Simulation summary

PBE predicts that TiSi2O6 (C222) (-2.4% uniaxial strain along [010]) has a wavenumber of the lowest-lying optical phonon at the Brillouin zone centre (negative if imaginary) of -55.88 cm-1 and an orientationally averaged electronic relative permittivity ε_r,∞ of 2.756.
r2SCAN+rVV10 predicts that 1T-HfS2 (P-3m1) has a wavenumber of the lowest-lying optical phonon at the Brillouin zone centre (negative if imaginary) of 158.1 cm-1.